Task: estimate the r2SCAN+rVV10 result for a Br atom (in Br3Si; bonded to Si, and to Ti of the surface; one of 2 alike) of reacted SiBr4 (split into Br3Si (on Ti) and Br (on Ti)) on pristine TiN (100) facet (θ = 0.86 nm⁻²) (remark: other products may be lower).
Answer: bond length Br-Si 2.41 Å, bond length Br-Ti (to the surface) 2.76 Å and height above the adsorbate-free surface's top heavy atom 2.7 Å